Simulation summary

r2SCAN+rVV10, against HSE06's band edges run on K6ZnS4 [P6_3mc], P substitutional on S finished: deepest defect transition level, from the nearer of the VBM and CBM = 1.14 eV, donor CTL below the CB minimum = 1.86 eV, dopant acceptor level above the VBM = 1.94 eV
r2SCAN+rVV10, against HSE06's band edges run on Ga3AsTe2Se [Cm], Zn substitutional on Ga finished: deepest defect transition level, from the nearer of the VBM and CBM = 0.36 eV, dopant acceptor level above the VBM = 0.36 eV
r2SCAN, against HSE06's band edges run on YSc3O6 [P2_1/m], Mg substitutional on Sc finished: deepest defect transition level, from the nearer of the VBM and CBM = 0.64 eV, acceptor transition level relative to the valence band maximum = 0.64 eV
r2SCAN+rVV10, against HSE06's band edges run on Mg3Te2Se [Cc], H interstitial defect finished: deepest defect transition level, from the nearer of the VBM and CBM = 1.40 eV, donor CTL below the CB minimum = 1.81 eV, acceptor transition level relative to the valence band maximum = 1.40 eV, formation energy of H_i⁺ at the VBM = 0.62 eV
r2SCAN, against HSE06's band edges run on LuGG [Ia-3d], native Ga interstitial finished: deepest defect transition level, from the nearer of the VBM and CBM = 1.46 eV
r2SCAN+rVV10, against HSE06's band edges run on Ag2ZnGeTe4 [I-4], Sb on Te's site finished: deepest defect transition level, from the nearer of the VBM and CBM = 0.40 eV, acceptor transition level relative to the valence band maximum = 0.40 eV, classical capture barrier = 0.53 eV, photon energy at the acceptor emission maximum = 0.42 eV
r2SCAN+rVV10, against HSE06's band edges run on ScSeBr [Pmmn], H interstitial defect finished: deepest defect transition level, from the nearer of the VBM and CBM = 0.89 eV, donor CTL below the CB minimum = 0.89 eV, acceptor transition level relative to the valence band maximum = 1.48 eV, formation energy of H_i⁺ at the VBM = 0.54 eV
r2SCAN+rVV10, against HSE06's band edges run on KLiSe [P4/nmm], As substitutional on Se finished: deepest defect transition level, from the nearer of the VBM and CBM = 1.62 eV, donor CTL below the CB minimum = 3.26 eV, dopant acceptor level above the VBM = 1.62 eV
r2SCAN, against HSE06's band edges run on La2W2O9 [P-1], interstitial Al finished: deepest defect transition level, from the nearer of the VBM and CBM = 1.10 eV
r2SCAN+rVV10, against HSE06's band edges run on Al2BiP [I-42d], H interstitial defect finished: deepest defect transition level, from the nearer of the VBM and CBM = 0.51 eV, donor CTL below the CB minimum = 0.94 eV, acceptor transition level relative to the valence band maximum = 0.51 eV, formation energy of H_i⁺ at the VBM = 1.03 eV
a hydrogen-like model (on r2SCAN+rVV10's band mass) run on Bi4As2Se3 [P-3m1], Mg substitutional on Bi (remark: a hydrogen-like estimate) finished: deepest defect transition level, from the nearer of the VBM and CBM = 0.00 eV, EA − EV for Mg = 0.00 eV
r2SCAN, against HSE06's band edges run on In3GaO6 [Ia-3], Mn interstitial defect finished: deepest defect transition level, from the nearer of the VBM and CBM = 1.34 eV
r2SCAN+rVV10, against HSE06's band edges run on C4H4I2 [P-1], B substitutional on C finished: deepest defect transition level, from the nearer of the VBM and CBM = 1.34 eV, dopant acceptor level above the VBM = 2.13 eV
r2SCAN, against HSE06's band edges run on α-PbO2-type tin(IV) oxide [Pbcn], Mn interstitial defect finished: deepest defect transition level, from the nearer of the VBM and CBM = 1.34 eV
r2SCAN, against HSE06's band edges run on Al4SiC4 [P63mc], interstitial Zn finished: deepest defect transition level, from the nearer of the VBM and CBM = 0.78 eV
a hydrogen-like model (on r2SCAN's band mass) run on Zn8Se7S [F-43m], Li substitutional on Zn (remark: a hydrogen-like estimate) finished: deepest defect transition level, from the nearer of the VBM and CBM = 0.12 eV, acceptor transition level relative to the valence band maximum = 0.12 eV
r2SCAN+rVV10, against HSE06's band edges run on pentasulfur hexanitride [C2/c], H interstitial defect finished: deepest defect transition level, from the nearer of the VBM and CBM = 1.46 eV, donor CTL below the CB minimum = 1.46 eV, acceptor transition level relative to the valence band maximum = 2.90 eV, formation energy of H_i⁺ at the VBM = -1.26 eV
r2SCAN, against HSE06's band edges run on Zn2SnSiN4 [Pmn2_1], Li substitutional on Zn finished: deepest defect transition level, from the nearer of the VBM and CBM = 0.50 eV, acceptor transition level relative to the valence band maximum = 0.50 eV
r2SCAN, against HSE06's band edges run on Ga4SnO8 [C2/m], interstitial Al finished: deepest defect transition level, from the nearer of the VBM and CBM = 1.98 eV
r2SCAN, against HSE06's band edges run on skutterudite cobalt triarsenide, N interstitial defect finished: deepest defect transition level, from the nearer of the VBM and CBM = 0.13 eV
r2SCAN, against HSE06's band edges run on calciotantite (CaTa4O11), Mg interstitial defect finished: deepest defect transition level, from the nearer of the VBM and CBM = 0.63 eV
r2SCAN+rVV10, against HSE06's band edges run on C6H12O [Pc], B substitutional on C finished: deepest defect transition level, from the nearer of the VBM and CBM = 3.52 eV, donor CTL below the CB minimum = 3.63 eV, acceptor transition level relative to the valence band maximum = 3.52 eV, classical capture barrier = 0.90 eV, photon energy at the acceptor emission maximum = 2.32 eV
r2SCAN+rVV10, against HSE06's band edges run on In2GeI8 [C2/m], Zn substitutional on In finished: deepest defect transition level, from the nearer of the VBM and CBM = 0.82 eV, dopant acceptor level above the VBM = 0.82 eV
r2SCAN+rVV10, against HSE06's band edges run on PbCl2-type barium chlorobromide, H interstitial defect finished: deepest defect transition level, from the nearer of the VBM and CBM = 2.51 eV, donor CTL below the CB minimum = 2.51 eV, acceptor transition level relative to the valence band maximum = 3.47 eV, formation energy of H_i⁺ at the VBM = -0.83 eV
r2SCAN, against HSE06's band edges run on In2AlN3 [Cmc21], V on In's site finished: deepest defect transition level, from the nearer of the VBM and CBM = 0.56 eV
r2SCAN, against HSE06's band edges run on Pb3TiO5 [P2_1], Tl substitutional on Pb finished: deepest defect transition level, from the nearer of the VBM and CBM = 1.02 eV, acceptor transition level relative to the valence band maximum = 1.02 eV, classical capture barrier = 0.73 eV, photon energy at the acceptor emission maximum = 1.63 eV
r2SCAN+rVV10, against HSE06's band edges run on dehydroxylated pyrophyllite (Al2Si4O11), B substitutional on Si finished: deepest defect transition level, from the nearer of the VBM and CBM = 2.11 eV, dopant acceptor level above the VBM = 2.11 eV
r2SCAN, against HSE06's band edges run on Ru2SeS3 [P2_1], La substitutional on Ru finished: deepest defect transition level, from the nearer of the VBM and CBM = 0.69 eV
r2SCAN, against HSE06's band edges run on Zn2Ti3O8 [P6_3mc], Ga interstitial defect finished: deepest defect transition level, from the nearer of the VBM and CBM = 0.65 eV
r2SCAN, against HSE06's band edges run on wurtzite-derived Mg2PN3, B substitutional on P finished: deepest defect transition level, from the nearer of the VBM and CBM = 2.00 eV
r2SCAN+rVV10, against HSE06's band edges run on La3Cu3Bi4 [I-43d], Ga interstitial defect finished: deepest defect transition level, from the nearer of the VBM and CBM = 0.24 eV
r2SCAN+rVV10, against HSE06's band edges run on Cd4ZnTe5 [R3m], P substitutional on Te (remark: with a trapped carrier that spread in a larger cell) finished: deepest defect transition level, from the nearer of the VBM and CBM = 0.21 eV, EA − EV for P = 0.21 eV